{"compound": "clean TiN(100)", "system": "reaction AlHMe2 → C2H6Al* + H* (by C-H scission, on the surface's metal atoms; AlHMe2 = hydridodimethylaluminium) at a full inhibitor layer of aniline (bound by aniline → C6H6N* + ½ H2; 4.5 per nm²), 1.78 nm² supercell", "method": "r2SCAN+rVV10", "remark": "not checked against measurements; an unconfirmed saddle", "apparent activation energy relative to the separated reactants [eV]": 1.76, "surface reaction barrier starting from the adsorbed state [eV]": 2.35, "shift of the transition-state energy by the inhibitor, inhibited less uninhibited surface, each at its best site [eV]": 2.49}
{"compound": "clean Ru(0001)", "system": "reaction CoCp2 → C10H9Co* + H* (by C-H scission; CoCp2 = bis(cyclopentadienyl)cobalt) at a full inhibitor layer of acetic acid (bound by AcOH → C2H3O2* + ½ H2; 7.6 per nm²), 1.57 nm² supercell", "method": "r2SCAN+rVV10", "remark": "not checked against measurements; from a constrained structure, not a true saddle; the inhibitors move aside, over an unknown barrier", "apparent activation energy relative to the separated reactants [eV]": 5.06, "surface reaction barrier starting from the adsorbed state [eV]": 5.43, "shift of the transition-state energy by the inhibitor, inhibited less uninhibited surface, each at its best site [eV]": 6.68}
{"compound": "clean Cu(111)", "system": "reaction HfCp(OMe)3 → Hf(OMe)3* + C5H5* (HfCp(OMe)3 = (cyclopentadienyl)trimethoxohafnium) at a full inhibitor layer of butanethiol (bound by BuSH → C4H9S* + ½ H2; 6.1 per nm²), 1.48 nm² supercell", "method": "rev-vdW-DF2//r2SCAN+rVV10", "remark": "not checked against measurements; a structure isn't fully relaxed; a surface atom is drawn up, over an unknown barrier; from a constrained structure, not a true saddle; its electronic state is in doubt", "apparent activation energy relative to the separated reactants [eV]": 3.77, "surface reaction barrier starting from the adsorbed state [eV]": 4.16, "shift of the transition-state energy by the inhibitor, inhibited less uninhibited surface, each at its best site [eV]": 3.79}
{"compound": "amorphous MoO3 with 4.1 OH per nm² (a model of molybdenum's native oxide)", "system": "reaction O-[C4H12NSi]* + MoCl5 → O-MoCl4* + [C4H12NSi]Cl at a full inhibitor layer of bis(dimethylamino)dimethylsilane (bound by SiMe2(NMe2)2 + H* → SiC4H12N* + C2H7N; 2.0 per nm²), 1.46 nm² cell", "method": "r2SCAN+rVV10", "remark": "not checked against measurements; one patch of a glass that a learned potential made", "apparent activation energy relative to the separated reactants [eV]": -0.03, "ΔE_r for forming the adsorbed products from the non-interacting reactants [eV]": -0.48, "ΔE_rxn (separated reactants → separated products) [eV]": -0.22}
{"compound": "clean Mo(110)", "system": "reaction MoF6 → MoF4* + F* + F* at a full inhibitor layer of acetylacetone (enol) (bound by Hacac → C5H7O2* + ½ H2; 3.3 per nm²), 1.54 nm² supercell", "method": "optB88-vdW//r2SCAN+rVV10", "remark": "not checked against measurements; the inhibitors move aside, over an unknown barrier", "apparent activation energy relative to the separated reactants [eV]": -0.67, "ΔE_r for forming the adsorbed products from the non-interacting reactants [eV]": -0.97}
{"compound": "hydroxylated (0001) face of hexagonal wurtzite ZnO with OH in bridging positions at 5.6 groups per nm²", "system": "reaction Ru(tmm)(CO)3 → Ru(tmm)(CO)2* + CO (Ru(tmm)(CO)3 = tricarbonyl(trimethylenemethane)ruthenium) at a full inhibitor layer of (dimethylamino)trimethylsilane (bound by SiMe3(NMe2) + H* → SiC3H9* + C2H7N; 2.8 per nm²), 1.44 nm² supercell", "method": "optB88-vdW//r2SCAN+rVV10", "remark": "not checked against measurements; a structure isn't fully relaxed; from a constrained structure, not a true saddle; the polar slab has an unscreened field", "apparent activation energy relative to the separated reactants [eV]": 2.93, "surface reaction barrier starting from the adsorbed state [eV]": 3.44, "shift of the transition-state energy by the inhibitor, inhibited less uninhibited surface, each at its best site [eV]": 2.45}
{"compound": "bare W(110)", "system": "reaction C4H11O3Si* + H2 → Si(nBu)(OH)3 + H* at a full inhibitor layer of butyltrihydroxysilane (bound by Si(nBu)(OH)3 → SiC4H11O3* + ½ H2; 5.4 per nm²), 1.48 nm² cell", "method": "RPBE//r2SCAN+rVV10", "remark": "r2SCAN+rVV10 missed its lab check on layers' densities and losses; a higher saddle may lie on the way", "apparent activation energy relative to the separated reactants [eV]": 1.53, "largest barrier from a minimum on the path itself [eV]": 1.25}
{"compound": "amorphous HfO2 with 6.7×10¹⁴ OH/cm²", "system": "reaction O-H* + HfCl4 → O-HfCl3* + HCl at a full inhibitor layer of FC6H4NH2 (bound by FC6H4NH2 + OH* → C6H5NF* + H2O; 3.3 per nm²), 1.19 nm² supercell", "method": "optB88-vdW//r2SCAN+rVV10", "remark": "not checked against measurements; from a constrained structure, not a true saddle; one patch of a glass that a learned potential made; the top may be a constrained point on the way into the layer", "apparent activation energy relative to the separated reactants [eV]": -0.53, "shift of the transition-state energy by the inhibitor, inhibited less uninhibited surface, each at its best site [eV]": 0.96}
{"compound": "methylated amorphous SiO2 (a model of SiOCH), with 2.8 Si-CH3 and 1.4 OH per nm², carrying the product of O-H* + MoCp2H2 → O-MoH2(C5H5)* + CpH", "system": "reaction MoH2(C5H5)* + H2 → MoH3(C5H5)* + H* (with that H on an atom that held the fragment), 1.45 nm² supercell", "method": "ωB97M-V//r2SCAN+rVV10 with a CCSD(T) cluster correction", "remark": "not checked against measurements; one patch of a glass that a learned potential made; the slab may have a lower form", "apparent activation energy relative to the separated reactants [eV]": 1.25, "ΔE_r for forming the adsorbed products from the non-interacting reactants [eV]": 1.05}